Calculated properties

compound  system  method  result
zinc blende ZnO with Na on 4.17% of the cation sites and Ga on 4.17% of the cation sites  stress-free, one quasi-random Zn44Na2Ga2O48 cell  r²SCAN+rVV10  effective coordination number around O 3.9; average length of bonds to O 1.963 Å
antipolar orthorhombic Hf$_{0.5}$Zr$_{0.5}$O$_{2}$ (space group Pbca) in which scandium substitutes for 6.25% of the cations and chlorine for 3.12% of the anions  fully relaxed, single Hf$_{15}$Zr$_{15}$Sc$_{2}$O$_{62}$Cl$_{2}$ SQS  r²SCAN+rVV10  effective coordination number around O 3.4; average length of bonds to O 2.141 Å; effective coordination number around Cl 3.2; average length of bonds to Cl 2.492 Å